Computed values

According to GGA-PBEsol, rutile TiO2 with 2 Bi for Ti and 1 O vacancy in 8 formula units (lowest arrangement found, stress-free, space group Cm, the ideal rutile cell's axes a ≤ b, single domain at 0 K and fixed strain) (remark: the same calculation in r2SCAN+rVV10 missed its lab check; the cell is polar, so this may be a frozen ferroelectric's response; undoped rutile TiO2 comes out much too soft) has an average static dielectric constant of 34.3, a zero-frequency relative permittivity along a of 31.7, a static relative permittivity along the b axis of 31.7 and a static dielectric constant along c of 39.5. At the r²SCAN+rVV10 level, yttrium-doped ZrO2 in the polar Pca2_1 phase, Y on 6.25% of cation sites with compensating V_O on 1.56% of O sites ((001) film at +3% biaxial strain, one quasi-random Zr30Y2O63 cell) (remark: not checked against measurements) shows a mean static k value at fixed strain of 29.4, a static dielectric constant perpendicular to the film plane at constant strain of 31.7, an orientationally averaged ε_∞ of 4.94, a long-axis (a) static dielectric constant, strain-clamped of 22.3, a static dielectric constant along b at fixed strain of 34.0 and a static dielectric constant along the polar c axis at fixed strain of 31.7. At the r²SCAN+rVV10 level, ZrO2:(Lu,Nb) in the polar Pca2₁ phase, on 12.5% and 12.5% of cation sites respectively (stress-free, one quasi-random Zr24Lu4Nb4O64 cell) shows a mean static k value at fixed strain of 26.4, a long-axis (a) static dielectric constant, strain-clamped of 22.5, a static dielectric constant along b at fixed strain of 28.6 and a static dielectric constant along the polar c axis at fixed strain of 28.2. At the r²SCAN+rVV10 level, ZrO2 with the monoclinic P21/c structure and 6.25% cationic substitution by Ge (clamped to the polar phase's (001) plane at +2% biaxial strain, in its own lowest orientation, one quasi-random Zr30Ge2O64 cell) (remark: not checked against measurements) shows a mean static k value at fixed strain of 20.1, a clamped out-of-plane static permittivity, with the long and twofold axes both in the film plane of 22.4, an orientationally averaged ε_∞ of 4.82, a smallest principal value of ε_r^S (static) of 17.3, an intermediate principal clamped static permittivity ε^S of 20.6 and a largest principal low-frequency dielectric constant, clamped (fixed strain) of 22.4. According to GGA-PBEsol, polar orthorhombic (Pca21) Hf0.25Zr0.75O2 (stress-free, one quasi-random Zr24Hf8O64 cell) has a mean static k value at fixed strain of 25.3, a long-axis (a) static dielectric constant, strain-clamped of 22.0, a static dielectric constant along b at fixed strain of 27.9 and a static dielectric constant along the polar c axis at fixed strain of 26.0. At the r²SCAN+rVV10 with PBEsol's Born charges and ε∞ level, a rutile TiO2 supercell (8 formula units) containing 1 oxygen vacancy and 2 Y substituting for Ti (lowest arrangement found, (110) film clamped to the lattice of MoO2, space group P1, the ideal rutile cell's axes a ≤ b, single domain at 0 K and fixed strain) (remark: this method missed its lab check; the rutile cell is partly reconstructed; functionals give different space groups; for one orientation of the dopants; undoped rutile TiO2 comes out much too soft) shows an average static dielectric constant of 21.9, a static relative permittivity along the film normal of 12.5, a zero-frequency relative permittivity along a of 21.6, a static relative permittivity along the b axis of 17.5 and a static dielectric constant along c of 26.5. At the r²SCAN level, monoclinic (P21/c) Hf0.5Zr0.5O2 with Co on 9.38% of the cation sites and compensating vacancies on 4.69% of the O sites (stress-free, one quasi-random Zr15Hf14Co3O61 cell) shows a mean static k value at fixed strain of 18.0, a smallest principal value of ε_r^S (static) of 15.8, an intermediate principal clamped static permittivity ε^S of 18.8 and a largest principal low-frequency dielectric constant, clamped (fixed strain) of 19.4. At the DFT-LDA level, monoclinic HfO2, space group P21/c, doped with aluminum (6.25% of cation sites) and containing 1.56% compensating oxygen vacancies (clamped to the polar phase's (111) plane at -1% biaxial strain, in its own lowest orientation, one quasi-random Hf30Al2O63 cell) (remark: not checked against measurements; the monoclinic phase is strongly distorted) shows a mean static k value at fixed strain of 22.0, an out-of-plane static dielectric constant at constant strain, long axis about 55° and twofold axis about 55° off the film normal, the normal lying in its acute angle of 20.7, an orientationally averaged ε_∞ of 4.89, a smallest principal value of ε_r^S (static) of 15.6, an intermediate principal clamped static permittivity ε^S of 21.8 and a largest principal low-frequency dielectric constant, clamped (fixed strain) of 28.5. According to r²SCAN, monoclinic (P21/c) ZrO2 with Mg on 3.12% of the cation sites and compensating vacancies on 1.56% of the O sites (clamped to the polar phase's (001) plane at +2% biaxial strain, in its own lowest orientation, one quasi-random Zr31MgO63 cell) (remark: not checked against measurements) has a mean static k value at fixed strain of 19.6, a clamped out-of-plane static permittivity, with the long and twofold axes both in the film plane of 21.8, an orientationally averaged ε_∞ of 4.76, a smallest principal value of ε_r^S (static) of 16.8, an intermediate principal clamped static permittivity ε^S of 20.2 and a largest principal low-frequency dielectric constant, clamped (fixed strain) of 21.8. According to r²SCAN+rVV10, P42/nmc tetragonal ZrO2, Gd on 12.5% of cation sites, compensating O vacancies on 3.12% of O sites (clamped to the polar phase's (111) plane at 0% biaxial strain, in its own lowest orientation, one quasi-random Zr28Gd4O62 cell) (remark: this method missed its lab check; the tetragonal cell is distorted, and is tetragonal only on average) has a mean static k value at fixed strain of 32.7, a clamped out-of-plane static dielectric constant, with the fourfold axis tilted about 55° from the normal of 29.6, a smallest principal value of ε_r^S (static) of 28.8, an intermediate principal clamped static permittivity ε^S of 32.2 and a largest principal low-frequency dielectric constant, clamped (fixed strain) of 37.1. According to r²SCAN, monoclinic Hf0.5Zr0.5O2, space group P21/c, doped with lutetium (6.25% of cation sites) and containing 1.56% compensating oxygen vacancies (clamped to the polar phase's (111) plane at 0% biaxial strain, in its own lowest orientation, one quasi-random Hf15Zr15Lu2O63 cell) (remark: not checked against measurements; the monoclinic phase is strongly distorted) has a mean static k value at fixed strain of 25.6, an out-of-plane static dielectric constant at constant strain, long axis about 55° and twofold axis about 55° off the film normal, the normal lying in its acute angle of 22.5, an orientationally averaged ε_∞ of 4.63, a smallest principal value of ε_r^S (static) of 16.7, an intermediate principal clamped static permittivity ε^S of 24.2 and a largest principal low-frequency dielectric constant, clamped (fixed strain) of 36.1. According to GGA-PBEsol, rutile TiO2 codoped with 2 Mg_Ti and 4 Ta_Ti per 12 f.u. (lowest arrangement found, stress-free, space group Cmmm, the ideal rutile cell's axes a ≤ b, single domain at 0 K and fixed strain) (remark: the same calculation in r2SCAN+rVV10 missed its lab check; undoped rutile TiO2 comes out much too soft) has an average static dielectric constant of 191, a zero-frequency relative permittivity along a of 211, a static relative permittivity along the b axis of 211 and a static dielectric constant along c of 150. At the GGA-PBEsol level, monoclinic (P21/c) Hf0.5Zr0.5O2 with Sc on 6.25% of the cation sites and compensating vacancies on 1.56% of the O sites (clamped to the polar phase's (111) plane at +1% biaxial strain, in its own lowest orientation, one quasi-random Hf15Zr15Sc2O63 cell) (remark: not checked against measurements) shows a mean static k value at fixed strain of 20.2, a static ε_zz at fixed strain, z along the film normal, the long axis at about 55° and the twofold axis at about 55° to z, and z within the obtuse angle of 21.0, an orientationally averaged ε_∞ of 5.27, a smallest principal value of ε_r^S (static) of 17.6, an intermediate principal clamped static permittivity ε^S of 21.1 and a largest principal low-frequency dielectric constant, clamped (fixed strain) of 22.0. According to DFT-LDA, HfO2 in the polar orthorhombic Pca2_1 structure doped with Sn at 3.12% of cation sites and containing uncompensated O vacancies at 1.56% of O sites (stress-free, one quasi-random Hf31SnO63 cell) (remark: not checked against measurements) has a mean static k value at fixed strain of 21.7, an orientationally averaged ε_∞ of 5.27, a long-axis (a) static dielectric constant, strain-clamped of 19.6, a static dielectric constant along b at fixed strain of 23.6 and a static dielectric constant along the polar c axis at fixed strain of 22.0. According to HSE, ZrO2:(Lu,Ta) in the polar Pca2₁ phase, on 3.12% and 3.12% of cation sites respectively (stress-free, one quasi-random Zr30LuTaO64 cell) has a mean static k value at fixed strain of 24.9, a long-axis (a) static dielectric constant, strain-clamped of 21.1, a static dielectric constant along b at fixed strain of 27.0 and a static dielectric constant along the polar c axis at fixed strain of 26.5. At the DFT-LDA level, polar orthorhombic (Pca21) HfO2 with Tb on 12.5% of the cation sites and compensating vacancies on 3.12% of the O sites (stress-free, one quasi-random Hf28Tb4O62 cell) shows a mean static k value at fixed strain of 22.6, a long-axis (a) static dielectric constant, strain-clamped of 19.8, a static dielectric constant along b at fixed strain of 23.1 and a static dielectric constant along the polar c axis at fixed strain of 25.0.